Computed values

bare Ru(0001), reaction Mo(NtBu)2(NMe2)2 → Mo(NtBu)(NMe2)2* + NtBu* (Mo(NtBu)2(NMe2)2 = bis(tert-butylimido)bis(dimethylamido)molybdenum), 1.57 nm² cell, gas at 10 Pa
functional: transition-state theory on optB88-vdW//r²SCAN+rVV10
remark: r2SCAN+rVV10 missed its lab check on sticking probabilities; other bonds change too; with estimated vibrations
base-10 logarithm of the unimolecular rate constant from the adsorbed state in s⁻¹ at 250 °C: 11.4

amorphous Si3N4 with 4.3 NH2 and 4.3 NH per nm², reaction N-H* + Ru(tmm)(CO)3 → N-Ru(CO)3(tmm·H)* (Ru(tmm)(CO)3 = tricarbonyl(trimethylenemethane)ruthenium) at a full inhibitor layer of HCOOH (bound by HCOOH + NH2* → CHO2* + NH3; 4.3 per nm²), less one molecule per cell,, 1.16 nm² cell, gas at 10 Pa
functional: transition-state theory on optB88-vdW//r²SCAN+rVV10
remark: not checked against measurements; from a constrained structure, not a true saddle; its edge-sharing tetrahedra may be unusually reactive; one patch of a glass that a learned potential made; the slab has a lower form; the true top may be higher; with estimated vibrations
base-10 logarithm of the unimolecular rate constant from the adsorbed state in s⁻¹ at 250 °C: 0.5

pristine W(110), reaction HfCp(NMe2)3 → C11H22HfN3* + H* (by C-H scission; HfCp(NMe2)3 = (cyclopentadienyl)tris(dimethylamido)hafnium) at a full inhibitor layer of pyrrole (bound by pyrrole → C4H4N* + ½ H2; 4.7 per nm²), less one molecule per cell,, in-plane cell area 1.48 nm², pressure of the gas 10 Pa
functional: transition-state theory on rev-vdW-DF2//r²SCAN+rVV10
remark: not checked against measurements; with estimated vibrations
base-10 logarithm of the unimolecular rate constant from the adsorbed state in s⁻¹ at 250 °C: 1.2

amorphous HfO₂ with 6.7 OH/nm², reaction [C2H3O2]* + Hf(MeCp)2Me2 → Me* + [C2H3O2]Hf(MeCp)2Me* (Hf(MeCp)2Me2 = dimethylbis(methylcyclopentadienyl)hafnium) at a full inhibitor layer of acetic acid (bound by AcOH + OH* → C2H3O2* + H2O; 6.7 per nm²), less one molecule per cell,, in-plane cell area 1.19 nm², pressure of the gas 10 Pa
functional: transition-state theory on rev-vdW-DF2//r²SCAN+rVV10
remark: not checked against measurements; one patch of a glass that a learned potential made; with estimated vibrations
base-10 logarithm of the unimolecular rate constant from the adsorbed state in s⁻¹ at 250 °C: -3.9

amorphous Al₂O₃ with 7.2 OH/nm², reaction O-H* + Mo(PhEt)2 → O-Mo(PhEt)(PhEt·H)* (Mo(PhEt)2 = bis(ethylbenzene)molybdenum) at a full inhibitor layer of aniline (bound by aniline + OH* → C6H6N* + H2O; 4.5 per nm²), less one molecule per cell,, in-plane cell area 1.11 nm², pressure of the gas 10 Pa
functional: transition-state theory on optB88-vdW//r²SCAN+rVV10
remark: not checked against measurements; from a constrained structure, not a true saddle; one patch of a glass that a learned potential made; the slab has a lower form; with estimated vibrations
base-10 logarithm of the unimolecular rate constant from the adsorbed state in s⁻¹ at 250 °C: -54.5

methylated amorphous SiO2 (a model of SiOCH), with 2.8 Si-CH3 and 1.4 OH per nm², reaction O-H* + AlMe2(OiPr) → O-AlMe(OiPr)* + CH4 (AlMe2(OiPr) = isopropoxodimethylaluminium), 1.45 nm² cell, gas at 10 Pa
functional: transition-state theory on HSE06-D3(BJ)//r²SCAN+rVV10
remark: r2SCAN+rVV10 missed its lab check on sticking probabilities; one patch of a glass that a learned potential made; the slab may have a lower form; with estimated vibrations
base-10 logarithm of the unimolecular rate constant from the adsorbed state in s⁻¹ at 250 °C: 6.2

pristine Cu(111), reaction CoCp2 → CoC5H5* + C5H5* (CoCp2 = bis(cyclopentadienyl)cobalt), in-plane cell area 0.88 nm², pressure of the gas 10 Pa
functional: transition-state theory on optB88-vdW//r²SCAN+rVV10
remark: r2SCAN+rVV10 missed its lab check on sticking probabilities; a higher saddle may lie on the way; with estimated vibrations
base-10 logarithm of the unimolecular rate constant from the adsorbed state in s⁻¹ at 250 °C: -3.3

pristine Pt(111), reaction Hf(NMe2)4 → Hf(NMe2)3* + NMe2* (Hf(NMe2)4 = tetrakis(dimethylamido)hafnium) at a full inhibitor layer of aniline (bound by aniline → aniline*; 1.8 per nm²), in-plane cell area 1.67 nm², pressure of the gas 10 Pa
functional: transition-state theory on optB88-vdW//r²SCAN+rVV10
remark: not checked against measurements; an unconfirmed saddle; the inhibitors move aside, over an unknown barrier; with estimated vibrations
base-10 logarithm of the unimolecular rate constant from the adsorbed state in s⁻¹ at 250 °C: -5.4